Computed values

a CsF(100)/ZnTe(110) heterostructure, lattice match 2 was studied in r2SCAN+rVV10 with HSE06 band edges, where its E_v(film) - E_v(substrate) equals -1.50 eV and its E_c(film) - E_c(substrate) equals 3.81 eV.
a film of Ba2ZnN2(001) on monoclinic Al2O3(100) was studied in r2SCAN+rVV10, where its ideal work of separation equals 0.831 J m⁻², its shortest nearest-neighbour distance across the interface equals 1.96 Å and its interface dipole (ID) equals -2.33 eV.
Cm AlGa3N4(010) [wurtzite (11-20)] on I4/mmm Bi2O2Se(112) was studied in r2SCAN+rVV10 with HSE06 band edges, where its E_v(film) - E_v(substrate) equals -0.626 eV and its E_c(film) - E_c(substrate) equals 2.16 eV.
Within r2SCAN+rVV10 with HSE06 band edges, a BeTe(100)/CaGeN2(001) heterostructure is found to have an E_v(film) - E_v(substrate) of 2.02 eV and an E_c(film) - E_c(substrate) of 0.394 eV.